{"compound": "NbMoPt14", "space_group": "P4/mmm", "system": "neutral interstitial N, 32-atom cell", "method": "r²SCAN", "density of states within about 0.4 eV of the Fermi energy [states/eV per atom]": 0.778}
{"compound": "LaAg3Zn2", "space_group": "P6/mmm", "method": "PBEsol", "density of states within about 0.4 eV of the Fermi energy [states/eV per atom]": 0.570}
{"compound": "GeSi6C", "space_group": "Pmm2", "system": "neutral C-site vacancy, 32-atom cell", "method": "r²SCAN", "density of states within about 0.4 eV of the Fermi energy [states/eV per atom]": 0.155}
{"compound": "FeCo2F6", "space_group": "P-31m", "system": "Al substituting for Co, 1 in 6", "method": "OFR2", "remark": "doubtful: the cells may differ in a second way, such as a distortion that only some of them made, so their differences needn't come from the stated change", "density of states within about 0.4 eV of the Fermi energy [states/eV per atom]": 0.351, "spin polarization near the Fermi level [%]": -17.11}
{"compound": "LaPtNi2", "space_group": "C2/m", "system": "neutral La-site vacancy (16-fold site), 36-atom cell", "method": "r²SCAN", "density of states within about 0.4 eV of the Fermi energy [states/eV per atom]": 0.686, "spin polarization near the Fermi level [%]": -34.07, "net μ_spin per cell [Bohr magnetons]": 5.73, "largest local magnetic moment (spin contribution) [Bohr magnetons]": 0.501}
{"compound": "Pd3In", "space_group": "Fmmm", "method": "vdW-DF3-opt2", "density of states within about 0.4 eV of the Fermi energy [states/eV per atom]": 0.569}
{"compound": "Ni3In7", "space_group": "Im-3m", "system": "Mg dopant on an In site (4-fold site), 1 in 28", "method": "r²SCAN+rVV10+SOC", "density of states within about 0.4 eV of the Fermi energy [states/eV per atom]": 0.305}
{"compound": "MnPd9Au2", "space_group": "P4/mmm", "system": "Ni dopant on an Au site, 1 in 8", "method": "PBEsol", "density of states within about 0.4 eV of the Fermi energy [states/eV per atom]": 1.195, "spin polarization near the Fermi level [%]": 0.03, "net μ_spin per cell [Bohr magnetons]": 22.27, "largest local magnetic moment (spin contribution) [Bohr magnetons]": 3.928}